DFT results

r2SCAN+rVV10 predicts that the etch step (*O)3Si(CH3) + H2O(g) → (*O)2Si(CH3)(OH) + *OH (H2O breaking the Si-O back bond) on α-cristobalite SiO2(101) surface with 4.9 single silanols/nm² (in-plane cell area of 1.63 nm²) (remark: charges from the smooth valence density) has a Σq_Bader (gas-derived atoms, TS) of -0.08 e and a total QTAIM charge of the gas-derived atoms with the reaction products adsorbed of -0.11 e.